First-principles data

formula; space group; case; functional; remark; surface energy [J/m²]
tetragonal SnAg₂BeTe₄; I4̄2m; (100) slab, thickness t = 6.1 Å; PET-MAD-S 1.6 (machine-learned potential); -; 0.5
Pb5SSe3Te; Cm; (010) surface, 4.3 Å film; DFT-LDA; doubtful: it includes the strain energy of another functional's geometry; 0.3
tetragonal Ir₂Ta; I4₁/amd; (001) slab, thickness t = 12.0 Å; HSE03; doubtful: it includes the strain energy of another functional's geometry; 3.4
orthorhombic AuPt₃; Pmmm; (110) slab, thickness t = 4.6 Å; r2SCAN+SOC; -; 1.5
rhombohedral Co₂Fe₂Mn₃; R3̄m; (0001) slab, thickness t = 13.9 Å; GGA-PBEsol; -; 2.6
tetragonal BiZrY; I4/mmm; (100) slab, thickness t = 8.5 Å; r2SCAN+SOC; doubtful: it includes the strain energy of another functional's geometry; 1.3
CoPt2Cu; P4/mmm; (110) surface, 7.6 Å film; HSE06 hybrid DFT; doubtful: it includes the strain energy of another functional's geometry; 1.8
Zr2Co2Cu; P4/mbm; (101) surface, 12.2 Å film; r2SCAN meta-GGA; -; 1.9
trigonal Zn₃MgTe₄; P3m1; (112̄0) slab, thickness t = 10.8 Å; PET-OMAD-S+D3(BJ) (machine-learned potential); -; 0.5
tetragonal GaCoRuV; P4mm; (110) slab, thickness t = 8.4 Å; GGA-PBEsol; -; 2.0
hexagonal In₃RuY₂; P6₃/mmc; (101̄0) slab, thickness t = 5.0 Å; DFT-LDA; doubtful: it includes the strain energy of another functional's geometry; 1.2
tetragonal Ni₂Co₅Mn₃; P4/mmm; (110) slab, thickness t = 3.4 Å; PET-OMat-S (machine-learned potential); not the ground state; 2.2
Y3PtIn5; P-62m; (10-10) surface, 6.4 Å film; HSEsol; doubtful: it includes the strain energy of another functional's geometry; 1.2
Pb2CdSeTe2; Imm2; (010) surface, 12.4 Å film; MS-PBEl; doubtful: it includes the strain energy of another functional's geometry; 0.1
Zr2Co3Al; P63/mmc; (10-10) surface, 4.4 Å film; r2SCAN meta-GGA; -; 2.2
Li2ZnSi; P63/mmc; (0001) surface, 8.1 Å film; HSE06 hybrid DFT; doubtful: it includes the strain energy of another functional's geometry; 0.4